Simulation summary

PBEsol+DMFT at 600 K with a fixed double counting run on TiFeGe (P-62m) finished: percentage of magnetic-ion-derived states at the poorer edge of the DMFT gap Eg, reported as 0 if Eg is zero or set by a wide band = 0.00 %, mean long-time local moment on iron in dynamical mean-field theory = 0.99 Bohr magnetons
r²SCAN+U run on knebelite (FeMnSiO4) finished: bulk elastic modulus = 136 GPa
r²SCAN+U run on FeK3As2O6 (P-3m1) finished: spin-spiral stabilization energy relative to the most stable collinear configuration = 0.1 meV per magnetic atom
r2SCAN meta-GGA run on NaP4N7 (C2/c) finished: G = 84 GPa, modulus of elasticity = 203 GPa